{"formula": "(1-11) triclinic C18H20Cu2I2N2O4S2 surface", "sg": "#2", "case": "top layer half a plane of H2I2, then H, from the bulk band edges", "xc": "HSE", "conduction band minimum below the vacuum level [eV]": 4.2}
{"formula": "(110) tetragonal ordered Mg0.25Hg0.25Cd0.5Se surface", "sg": "#121", "case": "top layer MgHgSe2, then Cd2Se2, from the bulk band edges", "xc": "HSE", "conduction band minimum below the vacuum level [eV]": 4.7}
{"formula": "(105) tetragonal Ba3Sn2 surface", "sg": "#96", "case": "top layer BaSn, then Ba2Sn, from the bulk band edges", "xc": "HSE", "conduction band minimum below the vacuum level [eV]": 2.3}
{"formula": "(110) cubic Y3Au3Sb4 surface", "sg": "#220", "case": "top layer half a plane of Sb, then YAu, from the bulk band edges", "xc": "HSE", "conduction band minimum below the vacuum level [eV]": 4.1}
{"formula": "(110) orthorhombic BaNb8O14 surface", "sg": "#55", "case": "top layer Ba2O2, then Nb, from the bulk band edges", "xc": "r²SCAN", "conduction band minimum below the vacuum level [eV]": 2.5}
{"formula": "(001) barite-type barium chromate surface", "case": "top layer O, then O and Ba, from the bulk band edges", "xc": "r²SCAN", "conduction band minimum below the vacuum level [eV]": 4.4}
{"formula": "(01-12) rhombohedral GaCr3HfSe8 surface", "sg": "#160", "case": "top layer 2 Se, then CrSe2, from the bulk band edges", "xc": "r²SCAN", "conduction band minimum below the vacuum level [eV]": 5.0}
{"formula": "(0001) rhombohedral Ba6Y2W3O18 surface", "sg": "#166", "case": "top layer Ba, then 3 O, from the bulk band edges", "xc": "r²SCAN", "conduction band minimum below the vacuum level [eV]": 1.9}